Simulation summary

O vacancy with 2 added F near the a-HfO$_{2}$/a-SiO$_{2}$ interface (model 2), depth in a-HfO$_{2}$ = 0.3 Å, relative to interface 1 by HSE06 (remark: one site in one model; a lower structure may be missing; not checked against measurements) → interstitial-F binding energy (positive if bound) relative to 2 separate F_i 5.5 Å into amorphous SiO$_{2}$, Fermi energy at the a-HfO$_{2}$ VBM 2.73 eV, E$_{b}$ (positive = bound) vs. 2 isolated interstitial F atoms 5.5 Å into a-SiO$_{2}$, E$_{F}$ at midgap of a-HfO$_{2}$ 5.23 eV